Calculated properties

compound	case	theory	remark	thermodynamic transition level (0/-1) with respect to the valence band maximum of orthorhombic Hf$_{0.5}$Zr$_{0.5}$O$_{2}$ [eV]
V_O–H pair near the orthorhombic Hf$_{0.5}$Zr$_{0.5}$O$_{2}$(100)/amorphous SiO$_{2}$ heterointerface	at a depth of 3.0 Å in orthorhombic Hf$_{0.5}$Zr$_{0.5}$O$_{2}$, measured from interface 1	HISS	one site in one model; includes a wider rearrangement of the stack; the same calculation in HSE06 missed its lab check	5.94